[PET-OMat-S (machine-learned potential)] trigonal Zn5Mg3S7Se (P3m1): elastic constant C44 = 21.25 GPa
[HSE06@PBE] triclinic Zr3HfO8 (P1), -3% axial strain in the [001] direction: theoretical band gap = 5.68 eV
[DFT-PBEsol] Li2La2Ti3O10 (I4/mmm), at 8 GPa: change in volume = -6.462 %
[DFT-PBEsol] tetragonal cesium tetrachlorochromate(II) (Cs2CrCl4) (I4/mmm), +1% isotropic strain within the (001) plane: strain normal to the (001) plane = -0.551 %